single Pt atom on suspended 1H-MoS2 monolayer with a nearest opposite-face pair of S vacancies at 2% biaxial tension (where it lands) was studied in r²SCAN+rVV10 (remark: this method missed its lab check), where its magnitude of z relative to the sheet midplane equals 1.89 Å.
Within r²SCAN+rVV10, one O atom on free-standing monolayer h-BN with a single B vacancy whose 3 rim atoms are replaced by O (at the transition state for passing through) (remark: bonds of the sheet break open; changing places with one of the sheet's atoms may be far easier) is found to have a separation from the middle plane of the host sheet of 0.18 Å, a Bader effective charge of O of -1.02 e, a PAW-sphere magnetic moment of O of 0.00 μB, a minimum O(guest)–B(sheet) distance of 1.33 Å, a minimum O(guest)–N(sheet) distance of 1.40 Å and a max. atomic displacement (sheet) of 1.57 Å.